Computed values

CH3CH2OH(ads) → CH3CHOH(ads) + H(ads) on Ru(0001) at a F precoverage of 11.8 nm⁻², slab cell with a surface area of 1.02 nm² | harmonic transition-state theory on RPBE//rev-vdW-DF2 (remark: includes a transfer of charge that depends on the cell, and is probably overstated) | log10 of the reverse rate constant in s⁻¹ at 300 °C, per site at unit coverages: -9.1
monoclinic HfO2 (P21/c), Zr on Hf's site next to a vacancy of O, charge +1, spin 1/2, on the O site with 3 Hf at a mean 2.08 Å, about C1 symmetry, nucleus: Zr with 6 O at 2.03 to 2.24 Å, part of the defect and with the most spin | PBEsol on HSE06 geometries | ⁹¹Zr quadrupole coupling constant C_Q: -55.2 MHz | spin density integrated over the atom's Voronoi cell: 0.279 electrons
Ag (Fm-3m, No. 225), freestanding (111) thin film (t = 0.71 nm), thickness: 3 atomic layers, top-side adsorbate: ordered H at 6.9 atoms/nm², temperature: 300 K, transport direction: [1-21] | PBEsol on rescaled r²SCAN geometries (remark: not checked against measurements) | G_ball/W (ΔE_F = -0.2 eV): 5.89 G₀/nm | G_ball/W (ΔE_F = -0.1 eV): 5.65 G₀/nm | G_ball/W (ΔE_F = +0.1 eV): 5.60 G₀/nm | G_ball/W (ΔE_F = +0.2 eV): 5.92 G₀/nm
luzonite Ga3AlAs4, Cr_Al, ordered compound, μ_i set to the pure elements | r²SCAN with HSE06 band edges (remark: not checked against measurements) | E_form (E_F at midgap): 1.87 eV | thermodynamically stable charge state at E_F = E_VBM + E_g/2: 0.00 e
diamond (C), nearest-neighbor Sn_C–N_C pair, charge 0, spin 1/2, about Cs symmetry, nucleus: C with 4 C at 1.53 to 1.54 Å, 3.72 Å from the atom with the most spin, mean of 2 alike | DD-PBE0 on HSE06 geometries | isotropic ¹³C hyperfine coupling constant: 13.5 MHz | ¹³C anisotropic hyperfine parameter b (A∥ = a + 2b): 1.25 MHz | spin density integrated over the atom's Voronoi cell: 0.010 electrons
amorphous phase of In-Ga-Zn-O with 5:1:6 cation stoichiometry, O atom (bonded to 2 In and 2 Zn; to 2 In and 1 Zn without the defect; 2.60 Å from the defect) at interstitial H (charge +1; as a hydroxyl; nearest metals Zn at 2.2 Å, In at 2.5 Å, Zn at 2.5 Å, In at 2.5 Å and In at 2.6 Å) | HSE06 on r²SCAN geometries (remark: such values missed their lab check; a learned potential made the glass) | C_Q(¹⁷O): -2.52 MHz
clean Ta(110), Mo atom (bonded to 6 C, and to 2 Ta of the surface) of intact adsorbed Mo(CO)6, θ = 0.81 nm⁻² | r²SCAN ΔSCF on r²SCAN+rVV10 geometries (remark: not checked against measurements; less sure for a transition metal in a compound) | Mo 3d5/2 core-level shift vs. Mo bonded to 6 C in gaseous molybdenum hexacarbonyl (adsorbate-free surface work function added): -1.85 eV | initial-state part of the Mo 3d5/2 shift (relative to Mo bonded to 6 C in gaseous hexacarbonylmolybdenum, after adding the adsorbate-free surface's work function): 0.82 eV | final-state (screening) part of the Mo 3d5/2 shift (relative to Mo bonded to 6 C in gaseous hexacarbonylmolybdenum, after adding the adsorbate-free surface's work function): -2.67 eV
amorphous Ga-Zn oxide (Ga:Zn = 1:2), Ga atom (bonded to 4 O; 3.93 Å from the defect) at an O vacancy holding two H (charge +2; as one H on metal and a hydroxyl; the missing O was bonded to 1 Ga and 3 Zn; nearest metals Ga at 1.7 Å, Zn at 2.3 Å, Zn at 2.8 Å, Zn at 3.0 Å and Zn at 3.4 Å) | r2SCAN meta-GGA (remark: such values missed their lab check; a learned potential made the glass) | ⁷¹Ga quadrupole coupling constant (C_Q): 15.2 MHz | asymmetry η_Q of the quadrupole coupling tensor: 0.43
Ti (P63/mmc, No. 194), Rh_i | r2SCAN meta-GGA (remark: not checked against measurements) | solution energy of Rh relative to bulk Rh: 0.42 eV
Al(CH3)2* on RuAl(100) (Al-terminated) with 16.7 O per nm² pre-adsorbed, slab cell with a surface area of 1.07 nm² | rev-vdW-DF2 (remark: the surface itself rearranges; the layer rearranges into a lower form than its reference; an adsorbed state may be short-lived) | Bader charge on the adsorbate (net): 0.89 e | ΔΦ (after minus before adsorption): 0.09 eV | top harmonic vibrational frequency of the adsorbed species: 3009 cm^-1
α-cristobalite SiO2(101) surface with 4.9 single silanol groups per nm², band of the O-H stretch of OH bonded to Hf (the highest in wavenumber of 3 such; one mode per cell) at the reacting site before the step Hf-O-H* + SiH(NMe2)3 → Hf-O-SiH(NMe2)2* + HNMe2 (earlier: HfCl4 binds at O-H and loses Cl as HCl, then H2O replaces the grafted group's Cl with OH, releasing HCl (three times)), 1.6 nm² per periodic cell | rev-vdW-DF2 | mean bond length ⟨r⟩ of the stretching bonds: 0.964 Å
W2C (P-31m, No. 162), Os_i | r2SCAN meta-GGA | partial charge on osmium from Bader analysis: -0.29 e | local magnetic moment on Os: 0 μ_B | V_rel: 15.5 Å³ | shortest Os-C interatomic distance: 2.17 Å | shortest Os-W interatomic distance: 2.42 Å